First-principles data

According to RPBE ΔSCF on r²SCAN+rVV10 geometries, a surface Mo atom (bonded to 10 Mo, and to S of the adsorbate; level with the adsorbate-free surface's top heavy atom; one of 2 alike) beside reacted SO2 (split into 2 × O (on Mo) and S (on Mo)) on clean Mo(110) surface (surface concentration Γ = 0.89 nm⁻²) (remark: other products may be lower) has a Mo 3d5/2 BE (vs. EF, one-point calibration to experiment) of 227.80 eV and a Mo 3d5/2 BE shift from the substrate signal of -0.10 eV.